Q: What does HSE12 give for NdLaBa2N2 [P4mm]?
A: The magnetization M is 0.5 μ_B/atom.

Q: What does PBEsol+SOC give for TlMoOCl4 [C2] (-1.5% biaxial strain in the (100) plane)?
A: The magnetization M is 0.1 μ_B/atom.

Q: What does DFT-HSE06 give for MoCdF6 [R-3] (remark: doubtful: it relaxed to a cell whose proportions differ from the given one's by over 8%)?
A: The magnetization M is 0.2 μ_B/atom.

Task: estimate the DFT-PBEsol result for GaCoGe [P4/nmm].
Answer: magnetization M 0.2 μ_B/atom